DFT results

Formula & Symmetry & Functional & Volume per atom [Å³ per atom] \\
\hline
rhombohedral CdLaPd$_{2}$ & R-3m, No. 166 & PBEsol & 21.3 \\
CdPbBiSb & I212121 & PET-OMat-S (machine-learned potential) & 39.7 \\